Compound	Symmetry	Case	Method	Volume [Å³/atom]
Ag1 Al1 Mo2 O8	P2, No. 3	-4.5% isotropic strain within the (001) plane	GGA-PBE	10.9